{"compound": "CsNdS2", "space_group": "R-3m", "system": "(11-20) surface, 6.3 Å film", "method": "r2SCAN+SOC", "largest single-site spin moment (m_max) [μB]": 2.788, "largest magnitude of the atomic orbital moment μ_L [μB]": 0.602}
{"compound": "Ni4SnSiO8", "space_group": "F-43m", "method": "r2SCAN meta-GGA", "arithmetic mean of the Voigt and Reuss shear moduli [GPa]": 67.60, "E_VRH [GPa]": 182.1, "largest single-site spin moment (m_max) [μB]": 1.657, "mixing energy relative to Ni2SiO4 and Ni2SnO4 in the Fd-3m structure [meV/atom]": 22.64, "Poisson's ratio (Hill)": 0.347, "v_L (polycrystal) [km s⁻¹]": 6.987}
{"compound": "PtAg3Cu4", "space_group": "Pmm2", "system": "palladium substitutional on copper (Pd_Cu) (site 1 of 4), 25% Pd", "method": "DFT (PBEsol)", "electronic DOS in a window of about ±0.4 eV centered on the Fermi energy [states/eV per atom]": 0.392}
{"compound": "ZnSn2Bi", "space_group": "R3m", "method": "DFT-LDA", "remark": "doubtful: it includes the strain energy of another functional's geometry", "formation energy from the elements [eV atom⁻¹]": 0.11}
{"compound": "Rb4Au2O", "space_group": "C2/m", "system": "(010) slab, 10.8 Å film", "method": "HISS+SOC", "remark": "doubtful: it includes the strain energy of another functional's geometry", "surface formation energy [J/m2]": 0.18}
{"compound": "Sc3NiZn2", "space_group": "Cmmm", "system": "(010) surface, 6.9 Å film", "method": "MS-PBEl", "remark": "doubtful: it includes the strain energy of another functional's geometry", "surface formation energy [J/m2]": 1.47}
{"compound": "LaHfAu2Ga2", "space_group": "P-6m2", "system": "(11-20) slab, 6.7 Å film", "method": "DFT (PBEsol)", "E_vac − E_F [eV]": 4.06}
{"compound": "V4GeSiN2", "space_group": "P-6m2", "method": "DFT (PBEsol)", "electronic DOS in a window of about ±0.4 eV centered on the Fermi energy [states/eV per atom]": 0.762}
{"compound": "Rb2KAs", "space_group": "P63/mmc", "system": "neutral hydrogen interstitial defect (H_i), 32-atom cell, from the pure elements", "method": "HSE06 hybrid DFT", "remark": "doubtful: it includes the strain energy of another functional's geometry", "formation energy [eV]": 0.69}
{"compound": "Ta5W", "space_group": "P4/mmm", "system": "(101) slab, 12.4 Å film", "method": "vdW-DF3-opt1", "electronic DOS in a window of about ±0.2 eV centered on the Fermi energy [states/eV per atom]": 1.128}
{"compound": "PbZnTe2", "space_group": "P3m1", "system": "free-standing 2D crystal, 2 layers", "method": "HSE06+D3", "energy of cleavage [J/m2]": 0.18}
{"compound": "Mg8ScPt6", "space_group": "R-3", "system": "(11-20) slab, 7.7 Å film", "method": "HSE06 hybrid DFT", "electronic DOS in a window of about ±0.2 eV centered on the Fermi energy [states/eV per atom]": 0.333}
{"compound": "ScZrRuIn", "space_group": "P4mm", "method": "PET-MAD-S 1.6 (machine-learned potential)", "volume per atom [Å³ per atom]": 19.9}
{"compound": "Sn4SbP2", "space_group": "R-3m", "system": "(10-11) slab, 7.0 Å film", "method": "optB88-vdW", "remark": "doubtful: it includes the strain energy of another functional's geometry", "surface formation energy [J/m2]": 0.59}
{"compound": "Ti2CF2", "space_group": "P-3m1", "method": "HSE03", "electronic DOS in a window of about ±0.4 eV centered on the Fermi energy [states/eV per atom]": 0.271}
{"compound": "PdBr3", "space_group": "C2/m", "method": "HSE06+D3(BJ)", "remark": "doubtful: it includes the strain energy of another functional's geometry", "formation energy from the elements [eV atom⁻¹]": -0.41}
{"compound": "NbW2Mo", "space_group": "Immm", "method": "r2SCAN meta-GGA", "B_0 [GPa]": 271}
{"compound": "Pt2AgS3", "space_group": "P-3m1", "method": "evGW0@r2SCAN", "calculated bandgap energy [eV]": 0.27}
{"compound": "Ti3Co5Al2", "space_group": "P4/mmm", "method": "SevenNet-0 (machine-learned potential)", "frequency of the lowest Γ-point optical mode (negative values denote imaginary frequencies) [cm⁻¹]": 67.59}
{"compound": "MoRh3Al2", "space_group": "P4/mmm", "method": "vdW-DF-cx", "remark": "doubtful: it includes the strain energy of another functional's geometry", "formation energy from the elements [eV atom⁻¹]": -0.73}
{"compound": "RbKNaReO4", "space_group": "I-4", "method": "MACE-MPA-0 (machine-learned potential)", "remark": "doubtful: the cell and its end members may not have kept one structure", "mixing energy relative to RbK2ReO4 and RbNa2ReO4 in the I-4 structure [meV/atom]": -20.66}
{"compound": "Y2Zn2Pb", "space_group": "P4/mbm", "method": "HSE06 hybrid DFT", "remark": "doubtful: it includes the strain energy of another functional's geometry", "formation energy from the elements [eV atom⁻¹]": -0.51}
{"compound": "Na3Ba3AsSb2", "system": "(10-10) thin film, about 7 Å thick (on the ordered crystal's own axes)", "method": "DFT (PBEsol)", "a-axis lattice constant [Å]": 4.932, "b [Å]": 8.317, "mean nearest-neighbor separation [Å]": 3.203, "z_max − z_min of the atomic positions [Å]": 5.717}
{"compound": "SrMgZnGe2", "space_group": "I-4m2", "system": "(100) slab, 6.6 Å film", "method": "r2SCAN+SOC", "E_vac − E_F [eV]": 3.84}